ScAl7N8 (space group Cm), Mo on Al's site, an ordered alloy, on the 2a site with 4 N neighbours at a mean 1.91 Å; DD-RSH-CAM (remark: less sure for a partly filled d or f shell); E(−/0) - E_VBM: 4.50 eV; E_CBM - E(−/0): 1.51 eV
a-In-Zn-O (cation ratio In:Zn = 2:1), O atom (bonded to 3 In at 2.10 to 2.15 Å), quenched structure 1, no defects; r2SCAN with semicore states (remark: such values missed their lab check; a learned potential made the glass); ¹⁷O C_Q: 5.02 MHz
otherwise clean Si(001)-2×1, with one P atom just under the site, reaction SiH2* → SiH* + H* (decomposition of an adsorbed fragment; the group's H moves to a surface Si atom that is bonded to its site) bridging neighbouring atoms of two dimers in one row (Si and Si), 2.36 nm² cell; rev-vdW-DF2//r2SCAN+rVV10 (remark: r2SCAN+rVV10 missed its lab check on barriers); energy barrier: 0.84 eV; reverse barrier: 0.74 eV
amorphous InGaZnO_x (In/Ga/Zn molar ratio 1/2/1), nearest metal to an H on metal at an O vacancy holding one H (charge -1; with two electrons trapped on metals); r2SCAN (remark: such values missed their lab check; a learned potential made the glass; some sites may ionize in a larger cell; some sites aren't minima in HSE06; some sites include a lasting rearrangement of the glass; most sites are probably less stable than at charge +1); average magnitude of C_Q(⁷¹Ga) over 8 such Ga sites: 22.5 MHz; minimum magnitude of C_Q(⁷¹Ga) over 8 such Ga sites: 9.6 MHz; maximum magnitude of C_Q(⁷¹Ga) over 8 such Ga sites: 34.2 MHz; standard deviation (1σ) of the magnitude of the ⁷¹Ga quadrupolar coupling constant C_Q over 8 sites where that atom is Ga: 7.7 MHz
(10-10) face of GaN with no preadsorbed species, etch step *GaF + HF(g) → *GaF-F + H (on 1 N) (HF splitting its H-F bond; once the site has reacted with 1 HF), lateral cell size: 0.99 nm²; rev-vdW-DF2//r2SCAN+rVV10 (remark: not checked against measurements; other bonds change too); energy of reaction (infinitely separated reactants to product): -2.06 eV
zinc-blende BP (space group F-43m), interstitial Mo; r2SCAN with HSE06 band edges (remark: a lower state may be missing; less sure for a partly filled d or f shell; a charge may not be stable; an unsure finite-size correction); E(+/2+) - E_VBM: 0.22 eV; E_CBM - E(+/2+): 1.74 eV
bond scission in a free GeCl3(NSi2H6) molecule to form GeCl3 and NSi2H6; PBE0-D3(BJ)//ωB97X-D3(BJ) (remark: not checked against measurements); bond dissociation energy D_0: 3.68 eV
bare W(110) slab, surface W atom (bonded to H and 10 W; level with the adsorbate-free surface's top heavy atom; one of 2 alike) beside reacted SiH(NMe2)3 (split into C6H18N3Si (on W) and H (on W)), θ = 0.88 nm⁻²; r2SCAN on r2SCAN+rVV10 geometries (remark: other products may be lower); Bader atomic charge q(W) in the electronic ground state: 0.09 e; q_Bader(W) with the core hole (hole charge included): -0.49 e; spread of initial-state W 4f7/2 binding-energy shifts over like sites (maximum minus minimum): 0.06 eV